- NTi$_{2}$ in P4$_{2}$/mnm, Sb$_\text{i}$ migration: r2SCAN magnetic moment of Sb (in the lowest state) 0 μB, relaxation volume (in the lowest state) 21.7 Å³, shortest Sb-Ti distance (in the lowest state) 2.38 Å, shortest Sb-N distance (in the lowest state) 2.81 Å
- Ta2AlC in P63/mmc, Sb migration by the vacancy mechanism, on Al's site, paired with a vacancy of Al: r2SCAN magnetic moment of Sb (in the lowest state) 0 μB, relaxation volume (in the lowest state) 2.7 Å³, shortest Sb-Ta distance (in the lowest state) 2.80 Å, shortest Sb-Al distance (in the lowest state) 3.08 Å